ZrAl (space group Cmcm), Zr on Al's site / PBEsol + dilute-defect thermodynamics (remark: not checked against measurements) / effective formation energy at low temperature (stoichiometric crystal): 1.14 eV
Al3Li (space group Pm-3m), Al on Li's site / RPBE + dilute-defect thermodynamics (remark: not checked against measurements; defects are too plentiful for the dilute model) / effective formation energy at low temperature (stoichiometric crystal): 0.23 eV
WSi2 (space group I4/mmm), Si vacancy / r2SCAN + dilute-defect thermodynamics (remark: not checked against measurements; may not be converged with the cell's size) / effective formation energy at low temperature (stoichiometric crystal): 2.06 eV
Al<sub>3</sub>Ni<sub>5</sub> (space group Cmmm), nickel-on-aluminum antisite, 2b Wyckoff site of Al, a shorter than b / PBEsol + dilute-defect thermodynamics (remark: not checked against measurements) / effective formation energy at low temperature (stoichiometric crystal): 0.46 eV
Si<sub>2</sub>Zr (space group Cmcm), zirconium-site vacancy / PBEsol + dilute-defect thermodynamics (remark: not checked against measurements) / effective formation energy at low temperature (stoichiometric crystal): 1.22 eV
Al<sub>5</sub>Mo (space group R-3c), aluminum-on-molybdenum antisite / RPBE + dilute-defect thermodynamics (remark: not checked against measurements) / effective formation energy at low temperature (stoichiometric crystal): 0.81 eV
Al<sub>3</sub>Pd<sub>2</sub> (space group P-3m1), palladium-on-aluminum antisite, Al sublattice, 2d sites / PBEsol + dilute-defect thermodynamics (remark: not checked against measurements) / effective formation energy at low temperature (stoichiometric crystal): 2.31 eV
SiZr (space group Cmcm), interstitial zirconium, displacing one Si atom from its lattice site / r2SCAN + dilute-defect thermodynamics (remark: not checked against measurements; may not be converged with the cell's size) / effective formation energy at low temperature (stoichiometric crystal): 8.22 eV
Al<sub>5</sub>W (space group P6<sub>3</sub>22), aluminum-on-tungsten antisite / PBEsol + dilute-defect thermodynamics (remark: not checked against measurements) / effective formation energy at low temperature (stoichiometric crystal): 1.47 eV
AlRe<sub>2</sub> (space group I4/mmm), interstitial aluminum / PBEsol + dilute-defect thermodynamics (remark: not checked against measurements; a host atom left its site as it relaxed) / effective formation energy at low temperature (stoichiometric crystal): 7.46 eV
Si<sub>3</sub>Ti<sub>5</sub> (space group P6<sub>3</sub>/mcm), titanium-site vacancy, crystallographic position 6g, occupied by Ti in the ideal crystal / RPBE + dilute-defect thermodynamics (remark: not checked against measurements) / effective formation energy at low temperature (stoichiometric crystal): 3.24 eV
CaSi<sub>2</sub> (space group R-3m), off-center substitutional Ca at the Si site, Si site, Wyckoff 6c, nearest neighbor Si, d<sub>NN</sub> = 2.38 Å / PBEsol + dilute-defect thermodynamics (remark: not checked against measurements; a host atom left its site as it relaxed) / effective formation energy at low temperature (stoichiometric crystal): 4.09 eV
AlNi (space group Pm-3m), aluminum-on-nickel antisite / r2SCAN + dilute-defect thermodynamics (remark: not checked against measurements) / effective formation energy at low temperature (stoichiometric crystal): 2.11 eV
Mo<sub>5</sub>Si<sub>3</sub> (space group I4/mcm), interstitial silicon / RPBE + dilute-defect thermodynamics (remark: not checked against measurements) / effective formation energy at low temperature (stoichiometric crystal): 4.71 eV
AuAl2 (space group Fm-3m), interstitial Au / PBEsol + dilute-defect thermodynamics (remark: not checked against measurements) / effective formation energy at low temperature (stoichiometric crystal): 1.27 eV
NiSi (space group Pnma), silicon-site vacancy / r2SCAN + dilute-defect thermodynamics (remark: not checked against measurements) / effective formation energy at low temperature (stoichiometric crystal): 1.38 eV
SiY (space group Cmcm), interstitial silicon / r2SCAN + dilute-defect thermodynamics (remark: not checked against measurements) / effective formation energy at low temperature (stoichiometric crystal): 3.22 eV
Al<sub>3</sub>Os<sub>2</sub> (space group I4/mmm), osmium-on-aluminum antisite, Wyckoff position 2a of Al / PBEsol + dilute-defect thermodynamics (remark: not checked against measurements) / effective formation energy at low temperature (stoichiometric crystal): 1.37 eV
Ni<sub>3</sub>Si (space group Pm-3m), interstitial nickel / r2SCAN + dilute-defect thermodynamics (remark: not checked against measurements; a host atom left its site as it relaxed; may not be converged with the cell's size) / effective formation energy at low temperature (stoichiometric crystal): 3.90 eV
HfSi (space group Pnma), interstitial silicon / PBEsol + dilute-defect thermodynamics (remark: not checked against measurements) / effective formation energy at low temperature (stoichiometric crystal): 4.60 eV
Al3Ti (space group I4/mmm), Al on Ti's site, D022 structure / PBEsol + dilute-defect thermodynamics (remark: not checked against measurements) / effective formation energy at low temperature (stoichiometric crystal): 1.25 eV
Al<sub>3</sub>Zr (space group Pm-3m), aluminum-site vacancy / RPBE + dilute-defect thermodynamics (remark: not checked against measurements) / effective formation energy at low temperature (stoichiometric crystal): 0.51 eV
CoSi (space group P2<sub>1</sub>3), silicon-on-cobalt antisite / PBEsol + dilute-defect thermodynamics (remark: not checked against measurements; may not be converged with the cell's size) / effective formation energy at low temperature (stoichiometric crystal): 3.84 eV
Al<sub>2</sub>Y (space group Fd-3m), yttrium-on-aluminum antisite / RPBE + dilute-defect thermodynamics (remark: not checked against measurements) / effective formation energy at low temperature (stoichiometric crystal): 1.86 eV
LuSi (space group Cmcm), interstitial Lu / RPBE + dilute-defect thermodynamics (remark: not checked against measurements) / effective formation energy at low temperature (stoichiometric crystal): 6.75 eV
Si<sub>2</sub>Ti (space group Fddd), silicon-on-titanium antisite, a < b < c / PBEsol + dilute-defect thermodynamics (remark: not checked against measurements) / effective formation energy at low temperature (stoichiometric crystal): 2.82 eV
AlMo<sub>3</sub> (space group Pm-3n), molybdenum-site vacancy / PBEsol + dilute-defect thermodynamics (remark: not checked against measurements) / effective formation energy at low temperature (stoichiometric crystal): 3.31 eV
PtSi (space group Pnma), silicon-on-platinum antisite / r2SCAN + dilute-defect thermodynamics (remark: not checked against measurements; the crystal distorts easily, so it may depend on the cell) / effective formation energy at low temperature (stoichiometric crystal): 2.01 eV
Al<sub>2</sub>Lu (space group Fd-3m), lutetium-site vacancy / r2SCAN + dilute-defect thermodynamics (remark: not checked against measurements) / effective formation energy at low temperature (stoichiometric crystal): 1.89 eV
SiZr<sub>2</sub> (space group I4/mcm), interstitial zirconium / PBEsol + dilute-defect thermodynamics (remark: not checked against measurements) / effective formation energy at low temperature (stoichiometric crystal): 5.96 eV
AlCu (space group C2/m), copper-on-aluminum antisite, Al site, Wyckoff position 4i, nearest neighbor Cu at 2.50 Å, β = 125° / RPBE + dilute-defect thermodynamics (remark: not checked against measurements) / effective formation energy at low temperature (stoichiometric crystal): 0.83 eV
Ru2Al3 (space group I4/mmm), Ru vacancy / RPBE + dilute-defect thermodynamics (remark: not checked against measurements) / effective formation energy at low temperature (stoichiometric crystal): 1.86 eV